DFT results

## tetragonal LiInO2
HSE06 results
calculated smallest direct band-gap energy Eg,dir: 4.10 eV

## AgZnPO4 in #82
PBEsol results
formation enthalpy: -1.62 eV atom⁻¹

## ThTe2I2 in #12
r²SCAN+D4 results
splitting between the spin-up and spin-down valence band maxima: 0.00 eV

## AgHg2AsCl2 in I-42d
r²SCAN, averaged at 300 K results
average hole effective mass: 1.58 mₑ